crystal  space group  case  method  remark  result
hexagonal InP  P63mc  hexagonal wurtzite, shear plane (0001), shear direction [2-1-10], cell otherwise free to deform  GGA-PBEsol  -  true shear stress (at 21% shear strain) 4.51 GPa; true shear stress (at 24.5% shear strain) 4.85 GPa; true shear stress (at 28% shear strain) 4.98 GPa; true shear stress (at 29.8% shear strain) 4.93 GPa; true shear stress (at 31.5% shear strain) 4.76 GPa
cubic NSc  Fm-3m  (110)[1-10] shear loading, all other σ_ij = 0  r²SCAN  -  true shear stress (at 1.4% shear strain) 2.13 GPa; true shear stress (at 3.5% shear strain) 5.26 GPa
cubic SeZn  F-43m  (111)[11-2] shear loading, all other σ_ij = 0  RPBE  -  true shear stress (at 42% shear strain) 4.21 GPa; true shear stress (at 45.5% shear strain) 4.36 GPa; true shear stress (at 49% shear strain) 4.50 GPa; true shear stress (at 52.5% shear strain) 4.45 GPa
cubic CeO2  Fm-3m  fluorite structure, (001)[100] shear, other stress components relaxed  GGA-PBEsol  past the first instability in r2SCAN  true shear stress (at 28% shear strain) 14.9 GPa; true shear stress (at 31.5% shear strain) 16.0 GPa; true shear stress (at 35% shear strain) 16.7 GPa; true shear stress (at 38.5% shear strain) 17.2 GPa; true shear stress (at 42% shear strain) 17.3 GPa; true shear stress (at 45.5% shear strain) 17.0 GPa
cubic CuI  F-43m  (111)[11-2] shear loading, all other σ_ij = 0  RPBE  -  true shear stress (at 1.4% shear strain) 0.14 GPa; true shear stress (at 3.5% shear strain) 0.34 GPa; true shear stress (at 7% shear strain) 0.66 GPa; true shear stress (at 10.5% shear strain) 0.94 GPa; true shear stress (at 14% shear strain) 1.19 GPa; true shear stress (at 17.5% shear strain) 1.40 GPa
TiAl3  I4/mmm  D022 structure, in shear on (010) along [100], other stresses relaxed  RPBE  -  true shear stress (at 1.4% shear strain) 1.69 GPa; true shear stress (at 3.5% shear strain) 4.19 GPa; true shear stress (at 7% shear strain) 8.16 GPa; true shear stress (at 10.5% shear strain) 11.7 GPa; true shear stress (at 14% shear strain) 14.6 GPa; true shear stress (at 17.5% shear strain) 16.7 GPa
hexagonal CSi  P63mc  hexagonal wurtzite, shear plane (0001), shear direction [1-100], cell otherwise free to deform  GGA-PBEsol  -  true shear stress (at 1.4% shear strain) 2.10 GPa; true shear stress (at 3.5% shear strain) 5.22 GPa; true shear stress (at 7% shear strain) 10.3 GPa; true shear stress (at 10.5% shear strain) 15.0 GPa; true shear stress (at 14% shear strain) 19.4 GPa; true shear stress (at 17.5% shear strain) 23.2 GPa
hexagonal AuSn  P63/mmc  NiAs prototype, fully relaxed shear in the (10-10)[-12-10] slip system  GGA-PBEsol  -  true shear stress (at 1.4% shear strain) 0.24 GPa; true shear stress (at 3.5% shear strain) 0.54 GPa; true shear stress (at 7% shear strain) 0.91 GPa; true shear stress (at 10.5% shear strain) 1.40 GPa; true shear stress (at 14% shear strain) 1.90 GPa; true shear stress (at 17.5% shear strain) 2.34 GPa
monoclinic O2Zr  P21/c  baddeleyite-type, a < b < c setting, β = 99°, relaxed (pure) shear on the (110)[001] slip system  RPBE  -  true shear stress (at 1.4% shear strain) 0.89 GPa; true shear stress (at 3.5% shear strain) 2.18 GPa; true shear stress (at 7% shear strain) 4.09 GPa; true shear stress (at 8.8% shear strain) 4.77 GPa; true shear stress (at 10.5% shear strain) 5.13 GPa; true shear stress (at 11% shear strain) 5.15 GPa
tetragonal Al3Zr  I4/mmm  D0₂₃, sheared on (001) toward [010] under pure shear stress, all other stresses relaxed  GGA-PBEsol  -  true shear stress (at 21% shear strain) 13.4 GPa; true shear stress (at 24.5% shear strain) 14.2 GPa; true shear stress (at 25.4% shear strain) 14.1 GPa; true shear stress (at 25.8% shear strain) 7.22 GPa; true shear stress (at 26.2% shear strain) 6.50 GPa; true shear stress (at 28% shear strain) 4.67 GPa
cubic HfN  Fm-3m  (111)[11-2] shear loading, all other σ_ij = 0  GGA-PBEsol  -  true shear stress (at 21% shear strain) 34.8 GPa; true shear stress (at 24.5% shear strain) 38.5 GPa
GaAs  F-43m  ordered alloy with Cd on 1 of 8 Ga sites, neutral Ga7CdAs8 cell of symmetry F-43m, in shear on (111) along [11-2], other stresses relaxed  RPBE  -  true shear stress (at 42% shear strain) 4.46 GPa